(2×1)-reconstructed Si(100) surface with each dimer atom capped by a single H, gain peak (mostly the antisymmetric deformation of CH3 bonded to Si) in the infrared difference spectrum (after less before, reacting groups only, field normal to the surface, 20 cm-1 line width) of the step Si-H* + SiMe3(NMe2) → Si-SiMe3* + HNMe2, computational cell 1.2 nm² in area by r2SCAN+rVV10 (remark: not checked against measurements; the product may have lower forms) => IR intensity increase ΔI per cell, as one line of the same peak height 7.1 km/mol
hydroxylated (-111)-oriented monoclinic HfO2 surface with 2.3 × 10¹⁴ terminal and 2.3 × 10¹⁴ bridging OH per cm², gain peak (mostly the antisymmetric C-H stretch of CH3 bonded to Al) in the infrared difference spectrum (after less before, reacting groups only, field normal to the surface, 20 cm-1 line width) of the step O-H* + AlMe3 → O-AlMe2* + CH4, computational cell 1.3 nm² in area by r2SCAN+rVV10 (remark: not checked against measurements; the product may have lower forms) => IR intensity increase ΔI per cell, as one line of the same peak height 9.1 km/mol